Simulation summary

ordered Mg0.6Zn0.4O in R-3m, No. 166, +1.5% uniaxial strain along [0001] by rigid-ion Morse (force field) → E_strain 1.817 meV/atom, uniaxial stress (+ tensile, − compressive) 4.192 GPa